Simulation summary

Formula, Case, Functional, Remark, "Product-complex free energy at 25 °C, referenced to the free reactants [kJ/mol]"
H3O⁺-assisted cleavage of the W–O bond by HF in water for the WO2(OH)-OWO2OH cluster model of WO3, "microsolvated by 3 additional H2O, c(preassociated etchant) = 1 mol/L, entering ligand first adds to the metal center", ωB97M-V/C-PCM//B3LYP-D4, "this method missed its lab check; includes the metal's uptake of water; the metal may hold too few waters; forms with a further bridge, which can be much lower, were left out", -62.1